Computed values

[r²SCAN with HSE06 band edges] 3C-SiC(110) with a TaPd2 overlayer (remark: this method failed its lab check): electron barrier = 0.50 eV, hole barrier = 1.72 eV
[r²SCAN+rVV10 with HSE06 band edges] tetragonal YB4(110)/cubic CaF2(111) stack (remark: this method failed a lab check: a barrier's change between two metals on one substrate): electron barrier = 2.91 eV, hole barrier = 6.58 eV
[r²SCAN+rVV10 with HSE06 band edges] tetragonal NbGa3(101)/SiO2(100) (I-42d) stack (remark: this method failed a lab check: a barrier's change between two metals on one substrate): electron barrier = 2.93 eV, hole barrier = 4.89 eV
[r²SCAN+rVV10 with HSE06 band edges] P42/mnm MoO2(101) on Pca21 HfO2(210) (remark: this method failed a lab check: a barrier's change between two metals on one substrate): electron barrier = 2.32 eV, hole barrier = 3.72 eV
[r²SCAN+rVV10 with HSE06 band edges] cubic SrTl(110)/cubic BeTe(110) stack (remark: this method failed a lab check: a barrier's change between two metals on one substrate): electron barrier = 1.11 eV, hole barrier = 1.28 eV
[r²SCAN+rVV10 with HSE06 band edges] hexagonal CoSn(0001)/tetragonal HgCdTe2(100) [zincblende (110)] stack (remark: this method failed a lab check: a barrier's change between two metals on one substrate): electron barrier = -0.42 eV, hole barrier = 0.86 eV
[r²SCAN+rVV10 with HSE06 band edges] hexagonal YSi2(10-11)/orthorhombic Sb2S3(100) stack (remark: this method failed a lab check: a barrier's change between two metals on one substrate): electron barrier = 0.36 eV, hole barrier = 1.42 eV
[r²SCAN with HSE06 band edges] O-terminated diamond(111) with a Sc2Pt overlayer (remark: this method failed its lab check): electron barrier = 4.28 eV, hole barrier = 1.01 eV
[r²SCAN+rVV10 with HSE06 band edges] ZrTe2 contact to 1L-MoS2 (remark: this method failed a lab check: a barrier's change between two contacts, against spectra): electron barrier = 0.816 eV, hole barrier = 1.262 eV
[r²SCAN with HSE06 band edges] AlN(0001) with a ZrZn overlayer (remark: this method failed its lab check): electron barrier = 2.47 eV, hole barrier = 3.14 eV
[r²SCAN+rVV10 with HSE06 band edges] I41/amd MoB(001) on F-43m BN(100) (remark: this method failed a lab check: a barrier's change between two metals on one substrate): electron barrier = 3.51 eV, hole barrier = 2.28 eV
[r²SCAN+rVV10 with HSE06 band edges] I41md NbP(101) on P-4m2 InGaAs2(100) [zincblende (110)] (remark: this method failed a lab check: a barrier's change between two metals on one substrate): electron barrier = 0.06 eV, hole barrier = 0.50 eV
[r²SCAN with HSE06 band edges] Sc5Si3 on Si(001), with segregated Sr (remark: this method failed its lab check): electron barrier = 0.09 eV, hole barrier = 1.03 eV
[r²SCAN+rVV10 with HSE06 band edges] cubic FeRh(110)/cubic BAs(110) stack (remark: this method failed a lab check: a barrier's change between two metals on one substrate): electron barrier = 1.24 eV, hole barrier = 0.52 eV
[r²SCAN+rVV10 with HSE06 band edges] tetragonal NbIr(101)/rhombohedral NaBiO3(0001) stack (remark: this method failed a lab check: a barrier's change between two metals on one substrate): electron barrier = -0.55 eV, hole barrier = 3.18 eV
[r²SCAN+rVV10 with HSE06 band edges] cubic YPd3(111)/SiO2(101) (I-42d) stack (remark: this method failed a lab check: a barrier's change between two metals on one substrate): electron barrier = 2.97 eV, hole barrier = 4.86 eV